{"compound": "tetragonal germanium disulfide", "space_group": "P42/nmc", "system": "uniaxial strain ε = +3% along [001]", "expt.": "unstrained GeS2 (phase not stated): band gap = 3.4 eV", "method": "r²SCAN0", "computed Eg [eV]": 3.34}
{"compound": "monoclinic PdCuAg2K2S4", "space_group": "Cm", "method": "HSE", "computed Eg [eV]": 0.00}
{"compound": "monoclinic Hf2N2O", "space_group": "C2/m", "method": "HSE06@PBE", "computed Eg [eV]": 3.22}
{"compound": "cubic intermetallic TaPt3", "space_group": "Fm-3m", "method": "HSE", "computed Eg [eV]": 0.00}
{"compound": "monoclinic Ti6Sb2O", "space_group": "C2/m", "method": "GGA-PBEsol", "computed Eg [eV]": 0.00}
{"compound": "monoclinic ordered Sn0.2Ge0.8Se", "space_group": "C2/m", "system": "uniaxial strain ε = +1% along [100]", "method": "SCAN", "computed Eg [eV]": 0.00}
{"compound": "cubic intermetallic CrPt12", "space_group": "Im-3", "method": "HSE", "remark": "not the ground state", "computed Eg [eV]": 0.00}
{"compound": "tetragonal strontium scandium oxide Sr3Sc2O7", "space_group": "I4/mmm", "system": "biaxially strained by +0.75% in the (001) plane", "method": "r²SCAN", "computed Eg [eV]": 0.00}